With binary-encounter-Bethe (BEB) theory on G0W0 levels//ωB97X-D3(BJ), we obtain for gaseous NiClBr (name: bromochloronickel) (remark: not checked against measurements) a total EI cross section (12 eV) of 0.167 Å², a total EI cross section (15 eV) of 1.61 Å², a total EI cross section (20 eV) of 3.95 Å², a total EI cross section (30 eV) of 7.01 Å², a total EI cross section (50 eV) of 9.56 Å² and a total EI cross section (70 eV) of 10.1 Å².
With r2SCAN + T-matrix and Boltzmann transport, we obtain for an iron interstitial defect in zincite (zinc monoxide) (charge state +3, 5 unpaired electrons, free-carrier scattering neglected, directionally averaged) (remark: this method missed its lab check on dopants that give free carriers; the defect's scattering is probably a little low; leaves out scattering by the defect's spin or reorientation) a lattice thermal conductivity at 300 K for a defect concentration of 1 × 10¹⁷ cm⁻³ of 47.9 W/(m K), a lattice thermal conductivity (LTC) with 1 × 10^18 defects/cm^3 at T = 300 K of 46.6 W/(m K), a lattice thermal conductivity at 300 K for a defect concentration of 1 × 10¹⁹ cm⁻³ of 38.8 W/(m K), a κ$_L$ at 300 K with 1 × 10²⁰ defects/cm³ of 20.1 W/(m K) and a κ$_{lat}$(300 K) at a defect concentration of 1×10²¹ cm⁻³ of 6.47 W/(m K).
With r2SCAN, we obtain for an O atom (of a hydroxyl; neighbours Ga at 1.90 Å (which has 4 O), Ga at 2.24 Å (5 O), Zn at 2.28 Å (4 O); H at 0.979 Å; 0.98 Å from the defect) at interstitial H (charge +1; as a hydroxyl; nearest metals Ga at 2.4 Å, Zn at 2.5 Å, Zn at 2.5 Å, Zn at 2.7 Å and Zn at 2.7 Å) in amorphous ternary oxide containing gallium and zinc in a mole ratio of 1 to 2 (remark: not checked against measurements; a learned potential made the glass; includes a lasting rearrangement of the glass; without the cell's charged background, about 0.2 eV higher per unit of positive charge; with the core hole its sign may differ) a ΔE$_B$(O 1s, initial state) with respect to the pristine-film O average of 0.81 eV and a ΔE$_B$(O 1s, initial state) with respect to the same site in the defect-free cell of 0.93 eV.
Calculations on magnesium incorporated on the gallium sublattice next to beryllium incorporated on the gallium sublattice in α-gallium mononitride (charge -1, spin 1/2, about C1 symmetry, nucleus: Ga with 4 N at 1.94 to 1.96 Å, 3.44 Å from the atom with the most spin) with PBEsol on HSE06 geometries (remark: the sign means little, as η is near 1) yield a ⁶⁹Ga quadrupole coupling constant of -6.29 MHz.
Calculations on an Al vacancy near the interface of Al2O3 on Al0.25Ga0.75N(0001) (4.1 Å into the Al0.25Ga0.75N from interface 2, the N face, (000-1), of Al0.25Ga0.75N against Al2O3, at a site bonded to 4 N) with HSE06 (remark: one site in one model; a broken-symmetry spin state) yield a total spin moment in charge state +1 of 0.00 μ_B, a shortest N-N distance across the vacancy in charge state +1 of 3.56 angstrom and a largest Hirshfeld-projected spin on any one atom, an N atom, charge state +1 of 0.77 μ_B.
Calculations on an O atom (neighbours Ga at 1.83 Å (which has 4 O), Ga at 1.89 Å (4 O), Zn at 2.18 Å (5 O), In at 2.50 Å (6 O); 3.86 Å from the defect) at an O vacancy (charge +2; the missing O was bonded to 3 Ga; nearest metals Ga at 1.9 Å, Ga at 2.1 Å, Ga at 2.4 Å, Ga at 3.3 Å and Ga at 3.3 Å) in a-InGaZnO (In:Ga:Zn = 1:3:2) (1 eV broadening applied, energy calibrant: measured ZnO peak) with LAK with a full core hole on r2SCAN geometries (remark: such values missed their lab check; a learned potential made the glass; includes a lasting rearrangement of the glass) yield an O K-edge XANES onset energy at σ = 0.25 Mb of 532.44 eV, an intensity-weighted mean energy of the O K-edge absorption (528–548 eV) of 538.32 eV, an energy of the 1st of 3 peaks in the oxygen K-edge X-ray absorption spectrum of 534.4 eV, a position of the 2nd of 3 oxygen K-edge absorption peaks of 537.1 eV and a position of the 3rd of 3 oxygen K-edge X-ray absorption peaks of 540.6 eV.
With r2SCAN+rVV10//rev-vdW-DF2, we obtain for BH$_3$ adsorbed on Br-precovered Mo(321) with 7.2 Br atoms per nm² (supercell area of 1.11 nm²) (remark: the same calculation in rev-vdW-DF2 missed its lab check on clean surfaces) an E$_{ad}$ (negative = bound) of -2.64 eV and a ΔE$_{ads}$ relative to the clean surface (positive = weaker adsorption) of 0.48 eV.
With HSE06, we obtain for N on O's site in HfZrO4 (space group Pc) (on the O site with 2 Hf + 2 Zr neighbours at a mean 2.19 Å, net spin 0 μB at charge +7 and 1 μB at charge +6, in a metastable form at charge +6) (remark: it has rearranged away from the named sites; one charge is never the lowest (negative U); an unsure charge correction; a lower structure may be missing; the host also self-traps holes; such values missed their lab check) a free-to-bound emission linewidth at 0 K (hole capture in charge state +6) of 0.55 eV.